We ran RPBE on a near-interface V_O for SiO₂ on polar 4H-SiC faces, model 4 (5.1 Å into the amorphous SiO2 from interface 1, the Si face, (0001), of 4H-SiC against SiO2, total charge 0, reaction: Si-Si + a free H atom → Si• + H-Si, or a bridge of H) (remark: one path at one site in one model; may include a change elsewhere in the stack; the start is hardly a minimum; not checked against measurements) and found that its initial-state energy relative to the neutral site and a free H atom is 0.19 eV.

When an O vacancy near the interface of SiO2 on the polar faces of Al0.25Ga0.75N (5.9 Å into the amorphous SiO2 from interface 1, the metal face, (0001), of Al0.25Ga0.75N against SiO2, total charge 0, reaction: among the atoms of Si-Si + a free H atom, a step that forms Si-H) is calculated with DFT (r2SCAN) (remark: one path at one site in one model; the start was held apart, and is no minimum; not checked against measurements), the initial-state energy relative to the neutral site and a free H atom is -0.05 eV.